Simulation summary

reaction MoF5(g) + 17/12 Si3H8(g) → MoSi2(s) + 1/4 SiF4(g) + 2 SiF2(g) + 17/3 H2(g) | RPBE//rev-vdW-DF2 (remark: this method missed its lab check, putting depositions too far uphill) | electronic reaction energy -3.94 eV | reaction free energy with each gas at 1 bar (200 °C) -6.96 eV | reaction free energy with each gas at 1 bar (300 °C) -7.52 eV | reaction free energy with each gas at 1 bar (400 °C) -8.08 eV
clean W(110), ordered monolayer of the phosphonic acid C18H39O3P (R-PO(OH)2 → RPO3H* + ½ H2, R = octadecyl) | r2SCAN+rVV10 on rev-vdW-DF2 geometries (remark: not checked against measurements; a small difference, which magnifies errors) | reaction energy per added molecule (on going from 3.54 to 4.04 per nm², negative if favourable) -5.2 eV | reaction energy per added molecule (on going from 4.04 to 4.72 per nm², negative if favourable) -5.5 eV